Simulation summary

## *CH$_{3}$CH$_{2}$CH$_{2}$CH$_{3}$ → *CH$_{3}$CH$_{2}$CH$_{2}$CH$_{2}$ + *H over Ir(100)
harmonic transition-state theory on rev-vdW-DF2 results
remark: this method missed its lab check on barriers
base-10 logarithm of the forward reaction rate constant in s⁻¹ at 200 °C: 9.0
base-10 logarithm of the forward reaction rate constant in s⁻¹ at 300 °C: 9.6
base-10 logarithm of the forward reaction rate constant in s⁻¹ at 400 °C: 10.0
common logarithm of the rate constant of the back reaction in s⁻¹ per site, at 300 °C and unit coverages: 6.2
log₁₀ of the surface reaction probability per collision from the gas phase at 300 °C: -1.1

## interstitial O in amorphous InGaZnO4, at a site where it rests at charge 0 as a peroxide ion, with O bonded to Ga at 2.04 Å, Zn at 2.16 Å, In at 2.27 Å, and O bonded to Ga at 2.06 Å, Ga at 2.15 Å, In at 2.42 Å
DFT (r2SCAN) results
remark: a learned potential made the glass; not checked against measurements, and a related check on crystals missed; a single hole may be bound too weakly; one site in one model; includes a lasting rearrangement of the glass; a lower form of another sort isn't counted
transition level ε(2-/-) measured down from the CBM: 1.12 eV
transition level ε(2-/-) measured from the VBM: 0.32 eV

## diamond-cubic Ge, substitutional phosphorus impurity complexed with a substitutional bismuth impurity, at the measured lattice, charge +1, spin 1/2, about Cs symmetry, nucleus: Ge with 4 Ge at 2.44 to 2.45 Å, 8.35 Å from the atom with the most spin, mean of 2 alike
hybrid DFT (HSE06) results
remark: this charge is never the stable one
local spin population from Voronoi analysis: 0.019 electrons
spin-up minus spin-down s occupation in the atom's PAW sphere: 0.004 electrons
N$_{p}$↑ − N$_{p}$↓ in the atom's PAW sphere: 0.006 electrons
atomic d spin population ρ$_{d}$ (PAW sphere): 0.001 electrons

## low quartz (SiO$_{2}$), arsenic-for-silicon substitution complexed with an aluminum-for-silicon substitution, net spin moment: 1 μB for charge -1, 0 μB for charge -2
HISS results
remark: one charge is never the lowest (negative U); the pair isn't bound at some charges; such values missed their lab check
Franck–Condon shift d$_{FC}$ in charge state -1, from the geometry of charge state -2: 1.75 eV
Huang–Rhys factor S for relaxation in charge state -1 from the geometry of charge state -2: 42
effective vibrational quantum ħΩ at charge -1 along the generalized coordinate Q between charge states -1 and -2: 36 meV
Franck–Condon shift d$_{FC}$ in charge state -2, from the geometry of charge state -1: 2.03 eV
Huang–Rhys factor S for relaxation in charge state -2 from the geometry of charge state -1: 46
effective vibrational quantum ħΩ at charge -2 along the generalized coordinate Q between charge states -1 and -2: 39 meV